compound, system, theory, nearest-neighbor distance from the molecule's H to surface Ti [Å], net QTAIM (Bader) charge of the adsorbed species [e]
bare (100) face of TiN, "H2 adsorbed on a full inhibitor layer of diethyl sulfide (bound by Et2S → C2H5S* + C2H5*; 2.2 per nm²), 1.78 nm² cell", r²SCAN+rVV10, 2.20, -0.02